Computed values

| Compound | Case | Theory | Remark | Log10 of the uptake rate on Ru(0001) over that on H-terminated SiC (150 °C) | Log10 of the uptake rate on Ru(0001) over that on H-terminated SiC (250 °C) | Log10 of the uptake rate on Ru(0001) over that on H-terminated SiC (350 °C) |
|---|---|---|---|---|---|---|
| bare Ru(0001) versus 4H-SiC(0001), with one H on each top Si atom | initial uptake of bis(ethylcyclopentadienyl)ruthenium after the inhibitor aniline (100 Pa; a full layer wherever it stays), precursor partial pressure 10 Pa | transition-state theory on rev-vdW-DF2//r²SCAN+rVV10 (no better than guessing on published processes) | this method missed its lab check on sticking probabilities; first steps on ideal surfaces, not a film's selectivity; this approach missed its lab check on selectivity; uptake on H-terminated SiC is rough; uptake on Ru(0001) may be too high | 37.3 | 31.0 | 26.5 |